Calculations on a neutral Te interstitial (Te_i) in Pb7Se4Te3 in Cm (vs. pure elements, 42 atoms/cell) with MS2 (remark: doubtful: it includes the strain energy of another functional's geometry) yield a formation energy of 1.63 eV.

With rev-vdW-DF2, we obtain for a neutral S interstitial in Na2In2SiS6 in Cc (44-atom cell, from the pure elements) (remark: doubtful: it includes the strain energy of another functional's geometry) a formation energy of 0.75 eV.